DFT results

crystal & symmetry & system & method & remark & result & experiment \\
\hline
BiSbSe3 & R3m & - & PBE+D3(BJ) & - & volume per atom 27.2 Å3/atom & - \\
cubic perovskite PbTiO3 & - & - & MACE-MPA-0 (machine-learned potential) & - & modulus of rigidity (Hill average) 89.13 GPa; Young's modulus (Voigt–Reuss–Hill average) 228.8 GPa; C11 285.6 GPa; C12 121.3 GPa; C44 94.10 GPa & C11 234 GPa (cubic paraelectric, 783 K), C44 62 GPa (cubic paraelectric, 783 K); PbTiO3 (P4mm): Young's modulus 81 GPa (298 K) \\
Se3As2S11 & P-1 & +0.8% uniaxial strain along [001] & PBE+D3(BJ) & - & volume per atom 22.6 Å3/atom & - \\
Cu3TaTe3Se & R3m & +2.4% biaxial strain in the (10-10) plane, other dimensions held & GGA-PBEsol & doubtful & average in-plane normal stress (+ tensile, − compressive) 1.959 GPa & - \\
Si6GeC5 & P31m & - & PBEsol+D3(BJ) & - & CBM effective mass 0.34 mₑ & - \\
Ru2PtCoSi4 & Pm & - & GGA-PBE & - & density of states within about 0.2 eV of the Fermi energy 0.364 states/eV per atom; spin polarisation in the vicinity of the Fermi level -22.31 %; max. atomic spin moment m_s 0.407 Bohr magnetons & - \\
InGa3O6 & Cm & -3% uniaxial strain along [100] & HSE06@PBE & - & theoretical band gap E_g 3.34 eV & (In0.25Ga0.75)2O3 (alloy): band gap 4.55 eV (film) \\
FeRu & Pm-3m & -1% biaxial strain in the (001) plane & GGA-PBE & - & net spin moment 0.00 μB per atom & - \\
BaTiO2S & P4/mmm & - & GGA-PBE & - & harmonic average of the effective mass of holes over crystal directions 0.584 mₑ & - \\
TiSiO4 & F-43m & - & DFT-LDA & without LO-TO splitting & maximum zone-center phonon frequency (no LO-TO splitting) 1087 cm⁻¹ & - \\
ScSbGe2Te2 & P4mm & -0.5% biaxial strain in the (001) plane & GGA-PBEsol & - & out-of-plane strain normal to (001) 0.463 % & - \\
AlB7N8 & Cm & at 4 GPa & DFT-LDA & - & theoretical band gap E_g 1.63 eV & - \\
Li5Cl4Br & I4/mmm & at 8 GPa & r2SCAN+rVV10 & - & harmonic average of the effective mass of holes over crystal directions 0.840 mₑ & - \\
WMoSTe3 & P3m1 & -2.4% biaxial strain in the (0001) plane & rev-vdW-DF2 & doubtful & harmonic average of the effective mass of holes over crystal directions 0.601 mₑ & - \\
HfTiCSi & R3m & +3% biaxial strain in the (0001) plane & r2SCAN meta-GGA & - & out-of-plane strain normal to (0001) -2.785 % & - \\
Ge3Si & P-4m2 & +0.75% uniaxial strain along [100] & PET-OMat-S (machine-learned potential) & - & E(ε) − E(0) 0.463 meV atom⁻¹; σ_uniaxial (tensile > 0) 0.875 GPa & - \\